{"formula": "MoPt₂", "sg": "#71", "xc": "r2SCAN", "remark": "not checked against measurements; the lattice has imaginary phonons at 295 K in one or more functionals", "G/A (ballistic) across (001) [×10¹⁵ S/m²]": 0.611, "G/A (ballistic) across (100) [×10¹⁵ S/m²]": 1.23, "G/A (ballistic) across (010) [×10¹⁵ S/m²]": 0.762, "G/A (ballistic) across (110) [×10¹⁵ S/m²]": 1.09, "G/A (ballistic) across (101) [×10¹⁵ S/m²]": 1.19, "G/A (ballistic) across (011) [×10¹⁵ S/m²]": 0.733}
{"formula": "Ta₃Be₂", "sg": "#127", "case": "r2SCAN-relaxed structure", "xc": "LAK", "G/A (ballistic) across (001) [×10¹⁵ S/m²]": 0.983, "G/A (ballistic) across (100) [×10¹⁵ S/m²]": 0.685, "G/A (ballistic) across (110) [×10¹⁵ S/m²]": 0.670, "G/A (ballistic) across (101) [×10¹⁵ S/m²]": 0.933, "G/A (ballistic) across (111) [×10¹⁵ S/m²]": 0.893}